Simulation summary

At the r²SCAN+rVV10 level, Au2BaS2 [#141] shows a K/μ of 3.88, a compressional wave velocity of 2.75 km s⁻¹, a transverse sound velocity of 1.21 km s⁻¹, a Debye-averaged speed of sound of 1.36 km s⁻¹, a Debye temperature (Θ_D) of 136 K and a glass limit of κ_lat of 0.32 W/m-K.
At the r2SCAN level, Mg2CaSi2 [#139] (remark: metallic, and in good metals electrons carry most of the heat) shows a K/μ of 1.62, a compressional wave velocity of 6.87 km s⁻¹, a transverse sound velocity of 4.00 km s⁻¹, a Debye-averaged speed of sound of 4.43 km s⁻¹, a Debye temperature (Θ_D) of 476 K and a glass limit of κ_lat of 1.1 W/m-K.
According to r2SCAN, UY6O12 [#148] has a K/μ of 2.33, a compressional wave velocity of 6.21 km s⁻¹, a transverse sound velocity of 3.25 km s⁻¹, a Debye-averaged speed of sound of 3.63 km s⁻¹, a Debye temperature (Θ_D) of 448 K and a glass limit of κ_lat of 1.2 W/m-K.
At the r2SCAN level, EuKP3O9 [#188] shows a K/μ of 3.39, a compressional wave velocity of 4.21 km s⁻¹, a transverse sound velocity of 1.93 km s⁻¹, a Debye-averaged speed of sound of 2.18 km s⁻¹, a Debye temperature (Θ_D) of 258 K and a glass limit of κ_lat of 0.71 W/m-K.
At the r²SCAN+rVV10 level, CuPO3F·2H2O [P21/c] shows a K/μ of 2.08, a compressional wave velocity of 4.51 km s⁻¹, a transverse sound velocity of 2.44 km s⁻¹, a Debye-averaged speed of sound of 2.73 km s⁻¹, a Debye temperature (Θ_D) of 377 K and a glass limit of κ_lat of 1.1 W/m-K.
At the r2SCAN level, Mn2Pr4As5 [#164] (remark: metallic, and in good metals electrons carry most of the heat) shows a K/μ of 1.53, a compressional wave velocity of 4.68 km s⁻¹, a transverse sound velocity of 2.76 km s⁻¹, a Debye-averaged speed of sound of 3.06 km s⁻¹, a Debye temperature (Θ_D) of 310 K and a glass limit of κ_lat of 0.66 W/m-K.
At the r²SCAN+rVV10 level, In4CdAs4Se [#160] shows a K/μ of 2.31, a compressional wave velocity of 4.07 km s⁻¹, a transverse sound velocity of 2.13 km s⁻¹, a Debye-averaged speed of sound of 2.38 km s⁻¹, a Debye temperature (Θ_D) of 233 K and a glass limit of κ_lat of 0.50 W/m-K.
According to r2SCAN, Y7Zn3 [Amm2] (remark: metallic, and in good metals electrons carry most of the heat) has a K/μ of 2.23, a compressional wave velocity of 3.87 km s⁻¹, a transverse sound velocity of 2.05 km s⁻¹, a Debye-averaged speed of sound of 2.29 km s⁻¹, a Debye temperature (Θ_D) of 228 K and a glass limit of κ_lat of 0.50 W/m-K.
According to r²SCAN+rVV10, ZnIrSr6 [#12] (remark: metallic, and in good metals electrons carry most of the heat) has a K/μ of 1.79, a compressional wave velocity of 2.72 km s⁻¹, a transverse sound velocity of 1.54 km s⁻¹, a Debye-averaged speed of sound of 1.71 km s⁻¹, a Debye temperature (Θ_D) of 144 K and a glass limit of κ_lat of 0.26 W/m-K.
According to r2SCAN, In5ZnMg4 [#2] (remark: metallic, and in good metals electrons carry most of the heat) has a K/μ of 3.06, a compressional wave velocity of 3.56 km s⁻¹, a transverse sound velocity of 1.70 km s⁻¹, a Debye-averaged speed of sound of 1.91 km s⁻¹, a Debye temperature (Θ_D) of 202 K and a glass limit of κ_lat of 0.49 W/m-K.
According to r2SCAN, CuSrF4 [#140] has a K/μ of 2.67, a compressional wave velocity of 5.01 km s⁻¹, a transverse sound velocity of 2.51 km s⁻¹, a Debye-averaged speed of sound of 2.81 km s⁻¹, a Debye temperature (Θ_D) of 346 K and a glass limit of κ_lat of 0.95 W/m-K.
At the r2SCAN level, Pd13Te2 [#2] (remark: metallic, and in good metals electrons carry most of the heat) shows a K/μ of 5.29, a compressional wave velocity of 4.17 km s⁻¹, a transverse sound velocity of 1.62 km s⁻¹, a Debye-averaged speed of sound of 1.84 km s⁻¹, a Debye temperature (Θ_D) of 218 K and a glass limit of κ_lat of 0.65 W/m-K.
At the r2SCAN level, BaAg4Si2 [Cmmm] (remark: metallic, and in good metals electrons carry most of the heat) shows a K/μ of 2.34, a compressional wave velocity of 4.04 km s⁻¹, a transverse sound velocity of 2.11 km s⁻¹, a Debye-averaged speed of sound of 2.36 km s⁻¹, a Debye temperature (Θ_D) of 257 K and a glass limit of κ_lat of 0.61 W/m-K.
According to r2SCAN, Al3Ni2Y2 [#12] (remark: metallic, and in good metals electrons carry most of the heat) has a K/μ of 1.82, a compressional wave velocity of 5.84 km s⁻¹, a transverse sound velocity of 3.29 km s⁻¹, a Debye-averaged speed of sound of 3.66 km s⁻¹, a Debye temperature (Θ_D) of 416 K and a glass limit of κ_lat of 1.0 W/m-K.
At the r2SCAN level, LaCu4Ga [F-43m] shows a K/μ of 3.21, a compressional wave velocity of 4.25 km s⁻¹, a transverse sound velocity of 1.99 km s⁻¹, a Debye-averaged speed of sound of 2.24 km s⁻¹, a Debye temperature (Θ_D) of 267 K and a glass limit of κ_lat of 0.73 W/m-K.
According to r2SCAN, Zn7Ba2F18 [#2] has a K/μ of 2.54, a compressional wave velocity of 4.81 km s⁻¹, a transverse sound velocity of 2.45 km s⁻¹, a Debye-averaged speed of sound of 2.74 km s⁻¹, a Debye temperature (Θ_D) of 350 K and a glass limit of κ_lat of 1.0 W/m-K.
At the r²SCAN+U level, MoYCa2O6 [#12] shows a K/μ of 2.21, a compressional wave velocity of 7.27 km s⁻¹, a transverse sound velocity of 3.86 km s⁻¹, a Debye-averaged speed of sound of 4.32 km s⁻¹, a Debye temperature (Θ_D) of 544 K and a glass limit of κ_lat of 1.5 W/m-K.
According to r2SCAN, AlZn3Pd4Sr2 [#115] (remark: metallic, and in good metals electrons carry most of the heat) has a K/μ of 3.60, a compressional wave velocity of 4.03 km s⁻¹, a transverse sound velocity of 1.81 km s⁻¹, a Debye-averaged speed of sound of 2.05 km s⁻¹, a Debye temperature (Θ_D) of 226 K and a glass limit of κ_lat of 0.59 W/m-K.
At the r2SCAN level, CaYCu4 [Imm2] (remark: metallic, and in good metals electrons carry most of the heat) shows a K/μ of 2.92, a compressional wave velocity of 4.28 km s⁻¹, a transverse sound velocity of 2.08 km s⁻¹, a Debye-averaged speed of sound of 2.33 km s⁻¹, a Debye temperature (Θ_D) of 266 K and a glass limit of κ_lat of 0.69 W/m-K.
According to r2SCAN, AlGa2AuSr [#44] (remark: metallic, and in good metals electrons carry most of the heat) has a K/μ of 1.85, a compressional wave velocity of 4.15 km s⁻¹, a transverse sound velocity of 2.32 km s⁻¹, a Debye-averaged speed of sound of 2.59 km s⁻¹, a Debye temperature (Θ_D) of 279 K and a glass limit of κ_lat of 0.64 W/m-K.
According to r2SCAN, Cu3Ni4V [#139] (remark: metallic, and in good metals electrons carry most of the heat) has a K/μ of 2.58, a compressional wave velocity of 5.86 km s⁻¹, a transverse sound velocity of 2.96 km s⁻¹, a Debye-averaged speed of sound of 3.32 km s⁻¹, a Debye temperature (Θ_D) of 444 K and a glass limit of κ_lat of 1.3 W/m-K.
According to r2SCAN, MnPd2Ag [P4/mmm] (remark: metallic, and in good metals electrons carry most of the heat) has a K/μ of 3.08, a compressional wave velocity of 4.41 km s⁻¹, a transverse sound velocity of 2.10 km s⁻¹, a Debye-averaged speed of sound of 2.36 km s⁻¹, a Debye temperature (Θ_D) of 282 K and a glass limit of κ_lat of 0.77 W/m-K.
According to r2SCAN, Zn2PdMn [#139] (remark: metallic, and in good metals electrons carry most of the heat) has a K/μ of 2.41, a compressional wave velocity of 4.78 km s⁻¹, a transverse sound velocity of 2.47 km s⁻¹, a Debye-averaged speed of sound of 2.76 km s⁻¹, a Debye temperature (Θ_D) of 340 K and a glass limit of κ_lat of 0.92 W/m-K.
At the r2SCAN level, Cu9SbAs2S12 [#121] shows a K/μ of 2.38, a compressional wave velocity of 5.22 km s⁻¹, a transverse sound velocity of 2.71 km s⁻¹, a Debye-averaged speed of sound of 3.03 km s⁻¹, a Debye temperature (Θ_D) of 341 K and a glass limit of κ_lat of 0.84 W/m-K.
At the r²SCAN+U level, NiMg30CaO32 [#123] shows a K/μ of 1.27, a compressional wave velocity of 9.59 km s⁻¹, a transverse sound velocity of 5.94 km s⁻¹, a Debye-averaged speed of sound of 6.55 km s⁻¹, a Debye temperature (Θ_D) of 923 K and a glass limit of κ_lat of 2.7 W/m-K.
At the r2SCAN level, WSrO2N [#1] (remark: metallic, and in good metals electrons carry most of the heat) shows a K/μ of 1.78, a compressional wave velocity of 6.53 km s⁻¹, a transverse sound velocity of 3.70 km s⁻¹, a Debye-averaged speed of sound of 4.12 km s⁻¹, a Debye temperature (Θ_D) of 527 K and a glass limit of κ_lat of 1.4 W/m-K.
At the r2SCAN level, V4O13As2 [#1] shows a K/μ of 1.60, a compressional wave velocity of 6.72 km s⁻¹, a transverse sound velocity of 3.92 km s⁻¹, a Debye-averaged speed of sound of 4.35 km s⁻¹, a Debye temperature (Θ_D) of 582 K and a glass limit of κ_lat of 1.6 W/m-K.
At the r²SCAN+rVV10 level, LiClO4·3H2O [#186] shows a K/μ of 1.82, a compressional wave velocity of 4.77 km s⁻¹, a transverse sound velocity of 2.69 km s⁻¹, a Debye-averaged speed of sound of 2.99 km s⁻¹, a Debye temperature (Θ_D) of 433 K and a glass limit of κ_lat of 1.3 W/m-K.
According to r2SCAN, ZnCu4La5 [#123] (remark: metallic, and in good metals electrons carry most of the heat) has a K/μ of 2.46, a compressional wave velocity of 3.53 km s⁻¹, a transverse sound velocity of 1.81 km s⁻¹, a Debye-averaged speed of sound of 2.03 km s⁻¹, a Debye temperature (Θ_D) of 207 K and a glass limit of κ_lat of 0.47 W/m-K.
At the r2SCAN level, SnPtDy [#189] (remark: metallic, and in good metals electrons carry most of the heat) shows a K/μ of 2.02, a compressional wave velocity of 4.05 km s⁻¹, a transverse sound velocity of 2.21 km s⁻¹, a Debye-averaged speed of sound of 2.47 km s⁻¹, a Debye temperature (Θ_D) of 264 K and a glass limit of κ_lat of 0.61 W/m-K.
At the r²SCAN+rVV10 level, Mn2EuSb2 [#164] shows a K/μ of 1.67, a compressional wave velocity of 3.67 km s⁻¹, a transverse sound velocity of 2.12 km s⁻¹, a Debye-averaged speed of sound of 2.35 km s⁻¹, a Debye temperature (Θ_D) of 234 K and a glass limit of κ_lat of 0.49 W/m-K.
At the r²SCAN+U level, AlCoCa2O5 [#1] shows a K/μ of 2.02, a compressional wave velocity of 7.72 km s⁻¹, a transverse sound velocity of 4.22 km s⁻¹, a Debye-averaged speed of sound of 4.71 km s⁻¹, a Debye temperature (Θ_D) of 616 K and a glass limit of κ_lat of 1.7 W/m-K.